| Crystal | Symmetry | System | Functional | Result |
|---|---|---|---|---|
| Cd2S3TeZn2 | Amm2, no. 38 | at 4 GPa | r2SCAN meta-GGA | wavenumber of the lowest-lying optical phonon at the Brillouin zone centre (negative if imaginary) 24.39 cm^-1 |
| AlB2InP4 | Pmm2, no. 25 | at 5 GPa | HSE06 hybrid DFT | wavenumber of the lowest-lying optical phonon at the Brillouin zone centre (negative if imaginary) 90.33 cm^-1 |
| NaGaSe2 (sodium gallium selenide) | I-42d, no. 122 | - | PET-MAD-S 1.6 (machine-learned potential) | volume per atom 26 Å3/atom |
| HLaTe2 | P21/m, no. 11 | - | r2SCAN meta-GGA | ρ_calc 5.325 g/cm³; average nearest-neighbor distance ⟨d_NN⟩ 2.439 Å; lattice constant a 6.338 Å; b 4.866 Å; lattice parameter c 8.473 Å; interaxial angle β in the conventional cell 109.4 deg |